Q: What does DFT-r2SCAN give for Bi1 Br2 Nd1 O2 (P4/nmm, #129)?
A: The atomic volume is 22.0 Å3/atom.

Task: estimate the Boltzmann equation in r2SCAN result for ScIn₃S₆ (scandium indium sulfide) (R3, #146).
Answer: ratio of coherence conductivity κ_c to total lattice thermal conductivity κ_L at room temperature (BTE with the r2SCAN functional) 8.82 %, κ_L,max/κ_L,min (r2SCAN, 300 K) 1.19, smallest principal value of the lattice thermal conductivity tensor at room temperature calculated with the r²SCAN functional 2.60 W/mK, mean phonon Γ/ω (r2SCAN, 300 K) 3.0 % and average lattice thermal conductivity at room temperature from the Boltzmann transport equation with r2SCAN 2.77 W/mK

Q: What does r2SCAN+rVV10 give for AgMgF3 (R-3c)?
A: The magnetic moment per atom is 0.00 Bohr magnetons per atom.

Q: What does AMSET (on r2SCAN's bands) give for B2 K2 O6 Sn1 (R3̄m, #166) (wavelength: 213, thickness: 1000, diameter: 30, bias: 2, gap: HSE06, bands: semilocal)?
A: The μ_e in the photodiode is 34.8 cm²/(V s) and the hole mobility in the photodiode is 5.7 cm²/(V s).